Simulation summary

Calculations on a (0 1 0)-oriented surface of Ga3AlN2P2 (Cm, #8) (thickness t = 8.8 Å) with HSE06@PBE yield a CBM depth below vacuum of 3.65 eV.
Calculations on the (10-10) surface of 4H-SiC (P63mc) (8.0 Å film, hydrogen-capped) with PBEsol yield a CBM depth below vacuum of 2.17 eV.
With PBEsol, we obtain for a (0 0 1)-oriented surface of m-HfO2 (thickness t = 10.3 Å) a CBM depth below vacuum of 3.37 eV. Measurements on HfO2 (phase not stated) find an electron affinity of 2.7 eV.
Calculations on an isolated sheet of W2MoS6 with PBE yield a CBM depth below vacuum of 4.09 eV.